Calculated properties

With hybrid DFT (HSE06), we obtain for rhombohedral Al1 O3 W1 in R-3 a theoretical band gap of 0.9 eV.
Calculations on triclinic C1 O5 Te1 in P-1 with r2SCAN+rVV10 yield a density of 4.15 g/cm³.
Calculations on antipovite (Cu5O2(PO4)2) with hybrid DFT (HSE06) yield a formation energy of -1.4 eV per atom.
Calculations on CaMgFeTe3 in P4mm with DFT (r2SCAN) yield a theoretical least direct gap of 0.26 eV.
Calculations on monoclinic Cd4 Hg3 I2 Te6(0 1 0) surface in Cm with DFT (r2SCAN) yield a surface energy of 0.1 J/m².
With DFT (r2SCAN), we obtain for rhombohedral Al5 Be20 Mn3 Ni2 in R3m a shear modulus of 128.8 GPa and a Young's modulus of 290 GPa.
With DFT (r2SCAN), we obtain for trigonal O6 Si1 W2 in P-3m1 a density of 6.97 g/cm³, an energy above competing phases of 79 meV/atom and a cohesive energy of 6.51 eV/atom.
Calculations on triclinic Au1 Cu1 O4 Se1 in P1 with r2SCAN+rVV10 yield a magnetic moment of 0.0 μB per atom.
With DFT (r2SCAN), we obtain for monoclinic Ag1 C1 F2 O2 in P21/c a volume of 14 Å³ per atom.
Calculations on trigonal Ga2 Ir2 Mn1 in P-3m1 with DFT (r2SCAN) yield a bulk modulus of 176 GPa.
With DFT (r2SCAN), we obtain for triclinic Ca2 Fe2 N5 Ta1 in P1 a magnetic moment of 0.0 μB per atom.
Calculations on orthorhombic Cu1 Lu1 O3 in Pnma with hybrid DFT (HSE06) yield a formation energy of -2.0 eV per atom.